Calculated properties

r²SCAN run on NbB2 in P6/mmm, Sb migration by the interstitial mechanism finished: local magnetic moment on Sb in the transition state = 0 μB, relaxation volume ΔV_rel at the transition state = 35.6 Å3, minimum Sb-B distance at the transition state = 2.29 angstrom, minimum Sb-Nb distance at the transition state = 2.60 angstrom